Calculated properties

compound  symmetry  system  functional  workfunction [eV]
(0001)-oriented Co$_2$GaGe$_2$ surface  #164  film thickness 4.7 Å  DFT-PBEsol  4.85
(100)-oriented CeTiGe surface  #139  film thickness 6.0 Å  DFT-PBEsol  3.38